Task: estimate the HSE06 on r2SCAN geometries result for an O atom (bonded to 1 Ga and 2 Zn at 1.79 to 1.94 Å) (the higher in coupling of 2 such) in amorphous mixed oxide of indium, gallium and zinc in the atomic proportions 1:3:2 (melt-quench model no. 2, without defects) (remark: such values missed their lab check; a learned potential made the glass).
Answer: quadrupole coupling C_Q of ¹⁷O 4.73 MHz